Computed values

* Na3Ca3AlP4 (P63mc), Si substituting for P (4-fold site), 1 in 16: DFT-PBEsol substitution energy E_sub 2.46 eV
* MoAl4 (P1): r²SCAN-L mean density of states in a window of roughly ±0.4 eV centred on EF 0.359 states/eV per atom
* LiCaInF6 (P3): DFT (LDA) theoretical bandgap energy 4.29 eV
* Sr2Ca3Bi2O2 (P-4m2): DFT-PBEsol enthalpy of formation -1.81 eV per atom
* BaPdO3(100) surface (C2/m), 9.7 Å film: SOGGA (remark: doubtful: it includes the strain energy of another functional's geometry) E_surf 0.45 J m-2
* wolframite-type FeMoO4 (P2/c), (110) surface, 3.6 Å film: DFT-PBEsol WF 5.52 eV
* Nb2VW(110) surface (Fm-3m), 4.5 Å film: HSE12s+SOC mean density of states in a window of roughly ±0.2 eV centred on EF 1.248 states/eV per atom
* IrCo(10-10) surface (P-3m1), 4.6 Å film: DFT-PBEsol avg. NN distance rNN 2.450 Å, slab thickness d between the centres of the outermost atoms 2.850 Å, shortest interatomic distance 2.391 Å
* Al3Ga3S6TeSe2 (Cm): DFT (r2SCAN) average volume per atom 23.6 Å3/atom
* MgPtSn (P-62m): r²SCAN+rVV10 mean density of states in a window of roughly ±0.4 eV centred on EF 0.337 states/eV per atom
* Cd2TaNbO7 (Cm): SevenNet-l3i5 (machine-learned potential) average volume per atom 16.1 Å3/atom
* Hf4TeS3H4Br4 (R3m): optPBE-vdW electron band mass 0.77 m₀